(110) As4 Bi1 Sn3 surface (Cmmm), top layer half a layer of SnBi, then 2 As
functional: r2SCAN+rVV10
work function φ: 4.22 eV